Calculated properties

AgCu [P4/nmm], (001) surface, 14.3 Å film
functional: r²SCAN
surface energy: 1.0 J/m2